Simulation summary

Calculations on CsLiZnPo$_{2}$ (space group I$\bar{4}$m2) with r²SCAN+rVV10 yield an in-plane (ab) hole effective mass of 0.63 m_e and a hole effective mass along [001] of 4.2 m_e.
With r²SCAN+U, we obtain for Li₂NiMnTi₂O₈ (space group C2/m) a hole effective mass along [001] of 1.1 m_e, a hole effective mass along the b axis of 12 m_e and a hole effective mass along a* of 30 m_e.
With r²SCAN+rVV10, we obtain for C13H14O6 (space group P-1) an effective hole mass parallel to a of 3.2 m_e and a hole eff. mass (2° from ab-plane normal) of 46 m_e.
Calculations on antimony thiophosphate (SbPS$_{4}$) (space group P$\bar{1}$) with r²SCAN+rVV10 yield a m* of holes at 6° from the a-axis of 1.7 m_e, an effective mass of holes at 7° to the ac-plane normal of 6.6 m_e and a m$_{h}$ at 4° to [001] of 17 m_e.